r²SCAN+rVV10 gives the reaction (O)2HfCl2* + H2O → (O)2HfCl(OH)* + HCl (co-reactant's ligand exchange; following O-H* + HfCl4 → O-HfCl3* + HCl and then O-H* + O-HfCl3* → (O)2HfCl2* + HCl; the grafted Hf is bonded to two O of the surface) on hydroxylated monoclinic HfO2(-111), with 2.3 terminal OH and 2.3 bridging OH per nm² (1.31 nm² cell) (remark: the reference surface relaxed to a lower form) a zero-point vibrational energy (ZPVE) correction to the adsorption energy of the reactant before it reacts of 0.11 eV and a change in zero-point energy from the separated reactants to the separated products of -0.09 eV.

r²SCAN+rVV10 gives the reaction SiH3Cl(g) → SiH2Cl* + H* (dissociative adsorption) at two neighbouring atoms of a step's edge (bare Si and bare Si) on stepped Si(001)-(2×1) with nonrebonded SB steps, H-terminated except at the reaction site (in-plane supercell area 4.73 nm²) a zero-point vibrational energy (ZPVE) correction to the adsorption energy of the reactant before it reacts of 0.02 eV and a ZPE(product) − ZPE(separated reactants) of 0.04 eV.

r²SCAN+rVV10 predicts that the etch step *Sr + *OH + HCl(g) → *Sr-Cl + H2O(g) (HCl turning OH into H2O, with its Cl going to Sr; once the site has reacted with 1 HCl) on tetragonal SrTiO₃(001) exposing a bare SrO surface plane (1.21 nm² slab cell) has a ΔZPE_ads (before reaction) of 0.01 eV and a ΔE_ZPE for the reaction, from isolated reactants to isolated products of 0.05 eV.

r²SCAN+rVV10 gives the etch step (*Si)2(*SiH)GeH + HCl(g) → (*Si)(*SiH)GeHCl + *SiH (HCl breaking the Ge-Si back bond) on H-terminated Si₀.₅Ge₀.₅(100)-(2×1) surface with one H per dimer atom (bonded neighbors of one Ge in the initial state: H (1.54 Å), Si (2.40 Å), Si (2.41 Å), Si (2.44 Å), lateral cell area 1.22 nm²) (remark: one random arrangement of the alloy) a ΔZPE_ads (before reaction) of 0.03 eV.

r²SCAN+rVV10 predicts that the reaction O-H* + SiCl4 → O-SiCl3* + HCl (first ligand exchange) on hydroxylated monoclinic ZrO2(-111), with 4.5 bridging OH per nm² (1.33 nm² cell) has a zero-point vibrational energy (ZPVE) correction to the adsorption energy of the reactant before it reacts of 0.04 eV and a change in zero-point energy from the separated reactants to the separated products of -0.12 eV.

r²SCAN+rVV10 gives the reaction O-H* + BCl3 → O-BCl2* + HCl (first ligand exchange) on α-cristobalite SiO2(101) with 4.9 single silanols per nm² (1.63 nm² cell) a zero-point vibrational energy (ZPVE) correction to the adsorption energy of the reactant before it reacts of 0.04 eV.

r²SCAN+rVV10 predicts that the etch step Br2(g) → Br and Br, at the surface (Br2 breaking its Br-Br bond) on bare anatase TiO₂(001) (1.28 nm² slab cell) has a ΔZPE_ads (before reaction) of 0.01 eV.

r²SCAN+rVV10 predicts that the reaction N-AlMe2* + NH2 → N-AlMe(CH2)* + NH3 (hydrogen abstraction by a radical; following N-H* + AlMe3 → N-AlMe2* + CH4; the grafted Al is bonded to one N and one NH2 of the surface) on AlN(101̄0) with NH₂ and H coadsorbed on all surface Al and N sites, respectively (one per site) (A_cell = 0.93 nm²) (remark: no other adsorption site was searched) has a ΔZPE of adsorption prior to reaction of 0.03 eV.

r²SCAN+rVV10 gives the etch step (*N)2(*NH)SiF + PF5(g) → (*N)2SiF2···*NH(PF4) (PF5 adding across the Si-N back bond (to *NH)) on β-Si₃N₄(0001) with surface group densities of 6.0 nm⁻² for NH₂ and 6.0 nm⁻² for NH (A_cell = 1.50 nm²) a zero-point vibrational energy (ZPVE) correction to the pre-reaction adsorption energy of 0.02 eV.

r²SCAN+rVV10 predicts that the reaction Al(CH3)3(g) → Al(CH3)2* + CH3* (dissociative adsorption; Al(CH3)2 goes to the C atom and CH3 to the Si atom) at an atom of a step's edge and the lower terrace's nearest (bare C and bare Si) on otherwise H-covered 4H-SiC(0001) with bilayer steps (2.62 nm² cell) has a zero-point vibrational energy (ZPVE) correction to the adsorption energy of the reactant before it reacts of 0.00 eV and a ZPE(product) − ZPE(separated reactants) of 0.09 eV.

r²SCAN+rVV10 gives the etch step (*Ge)2GeCl2 + HCl(g) → (*Ge)GeCl3 + *GeH (HCl breaking the Ge-Ge back bond; once the site has reacted with 1 HCl) on (111) surface of germanium with one Cl atop every top-layer Ge atom (1.25 nm² slab cell) (remark: includes the strain of a crowded layer) a ΔZPE_ads (before reaction) of 0.03 eV.

r²SCAN+rVV10 predicts that the reaction H2(g) + Cl* → H* + HCl(g) (exchange with a surface group; the molecule's H atom bonds to the surface group's Cl atom, and the rest of the molecule stays on the surface) at a surface Ga atom on H-terminated GaN(0001) apart from the reaction site (75% H coverage of the top-layer atoms, H bonded to a neighbouring Ga, lateral cell area 1.05 nm²) has a zero-point vibrational energy (ZPVE) correction to the adsorption energy of the reactant before it reacts of 0.11 eV and a change in zero-point energy from the separated reactants to the separated products of 0.07 eV.

r²SCAN+rVV10 gives the ligand transfer F* + HCOOH → HCOO* + HF, which hands HCOO to a top Ga atom (originally bonded to 3 F and 2 O) on F-terminated β-Ga₂O₃(010) (11.6 F/nm²) (1.37 nm² slab cell) (remark: the surface is metastable, as it has a lower form) a ΔZPE_ads (before reaction) of 0.08 eV.

r²SCAN+rVV10 gives the etch step *Al + *OH + HF(g) → *Al-F + H2O(g) (HF turning OH into H2O; once the site has reacted with 1 HF) on bare α-Al2O3(0001) (1.37 nm² cell) a ΔZPE_ads (before reaction) of 0.09 eV.